Computed values

Sr$_{6}$Te$_{3}$S$_{2}$Se [C2]; PBEsol (remark: doubtful); electron effective mass m* 0.37 m_0
Ba2YK5S6 [C2/m]; PBEsol; electron effective mass m* 0.48 m_0
RbNa$_{2}$AgSO [Pmn2$_{1}$]; vdW-DF3-opt2; electron effective mass m* 0.60 m_0
Pb4MgS3Se2 [I4mm]; HSE06; electron effective mass m* 0.27 m_0